DFT results

adsorbed cobalt cluster of 6 atoms on clean α-MoO₃(010), energetically best arrangement flat on the substrate
functional: r2SCAN+rVV10
remark: an atom lies within the surface; the flat form isn't level
shortest Co-Co distance within the cluster: 2.42 Å
shortest distance to a surface O atom: 1.80 Å
net Bader charge on the cluster: 4.90 e
net Hirshfeld spin moment on the cluster: 8.1 μB
adhesion energy against the free cluster frozen in this shape (positive if bound): 13.65 eV